1. NiO(100) from a bare start, with 0.7 O per nm² substituted, each by 2 Cl, removal of one surface atom as NiCl2(g), 1.38 nm^2 surface supercell: r²SCAN+rVV10 (remark: not checked against measurements; an upper bound) ΔE_removal at the most favorable site found, with any ligands drawn from the surface 4.81 eV
2. gas-phase dissociation B(OiPr)⁺ → B⁺ + OiPr: ωB97M-V//ωB97X-D3(BJ) (remark: not checked against measurements) ΔE_diss(0 K) 6.01 eV